Simulation summary

Calculations on lithium at an interstitial site in tetragonal Cu2MgSnTe4 (I-42m, no. 121) with the study of a defect (r²SCAN+rVV10, against HSE06's band edges) yield a defect's formation energy in mid-gap, under the growth that favours it of 0.69 eV and an interstitial's formation energy in mid-gap, from its element of -0.97 eV. With the study of a defect (r²SCAN, against HSE06's band edges), we obtain for an iron substitutional on gallium in beta-Ga2O3 a defect's formation energy in mid-gap, under the growth that favours it of 0.33 eV. With the study of a defect (r²SCAN, against HSE06's band edges), we obtain for lithium at an interstitial site in orthorhombic ZrSnO4 (Cmmm, no. 65) a defect's formation energy in mid-gap, under the growth that favours it of -0.53 eV and an interstitial's formation energy in mid-gap, from its element of -2.51 eV. Calculations on an arsenic substitutional on sulfur in cubic MgCd3S4 (P-43m, no. 215) with the study of a defect (r²SCAN+rVV10, against HSE06's band edges) yield a defect's formation energy in mid-gap, under the growth that favours it of 1.50 eV. Calculations on iron at an interstitial site in orthorhombic Al4SnO7 (Pmn21, no. 31) with the study of a defect (r²SCAN, against HSE06's band edges) yield a defect's formation energy in mid-gap, under the growth that favours it of 1.37 eV and an interstitial's formation energy in mid-gap, from its element of 1.28 eV. Calculations on Cr on Y's site in Y2Mo4O15 (P21/c) with the study of a defect (r²SCAN, against HSE06's band edges) yield a defect's formation energy in mid-gap, under the growth that favours it of 1.40 eV. Calculations on copper at an interstitial site in orthorhombic HoSeBr (Pmmn, no. 59) with the study of a defect (r²SCAN+rVV10, against HSE06's band edges) yield a defect's formation energy in mid-gap, under the growth that favours it of 0.84 eV and an interstitial's formation energy in mid-gap, from its element of 0.84 eV. With the study of a defect (r²SCAN, against HSE06's band edges, with one trapped carrier's self-interaction removed), we obtain for a zinc substitutional on gallium in monoclinic CaGa2S4 (P21/c, no. 14) a defect's formation energy in mid-gap, under the growth that favours it of 0.29 eV. Calculations on sodium at an interstitial site in fergusonite YTaO4 (C2/c, no. 15) with the study of a defect (r²SCAN, against HSE06's band edges, with one trapped carrier's self-interaction removed) yield a defect's formation energy in mid-gap, under the growth that favours it of 0.76 eV and an interstitial's formation energy in mid-gap, from its element of 0.19 eV. With the study of a defect (r²SCAN, against HSE06's band edges, with one trapped carrier's self-interaction removed), we obtain for a gallium substitutional on tin in rhombohedral BaSnF6 (R-3, no. 148) a defect's formation energy in mid-gap, under the growth that favours it of -0.05 eV. Calculations on a tin substitutional on magnesium in monoclinic MgSbF5 (P21/c, no. 14) with the study of a defect (r²SCAN, against HSE06's band edges) yield a defect's formation energy in mid-gap, under the growth that favours it of 0.81 eV. With the study of a defect (r²SCAN, against HSE06's band edges), we obtain for an indium substitutional on tin in tetragonal BeZnSn2As4 (I-4, no. 82) a defect's formation energy in mid-gap, under the growth that favours it of -0.14 eV. Calculations on nitrogen at an interstitial site in rock-salt CaO (Fm-3m, no. 225) with the study of a defect (r²SCAN, against HSE06's band edges) yield a defect's formation energy in mid-gap, under the growth that favours it of 5.70 eV and an interstitial's formation energy in mid-gap, from its element of 4.67 eV. Calculations on magnesium at an interstitial site in rhombohedral Y3IrO6 (R-3, no. 148) with the study of a defect (r²SCAN, against HSE06's band edges) yield a defect's formation energy in mid-gap, under the growth that favours it of 3.21 eV and an interstitial's formation energy in mid-gap, from its element of -1.24 eV. With the study of a defect (r²SCAN+rVV10, against HSE06's band edges), we obtain for Mg on In's site in In2SnTe (I-42d) a defect's formation energy in mid-gap, under the growth that favours it of 1.21 eV. With the study of a defect (r²SCAN+rVV10, against HSE06's band edges, with one trapped carrier's self-interaction removed), we obtain for a potassium substitutional on lead in monoclinic PbPtBr6 (C2/c, no. 15) a defect's formation energy in mid-gap, under the growth that favours it of 0.75 eV.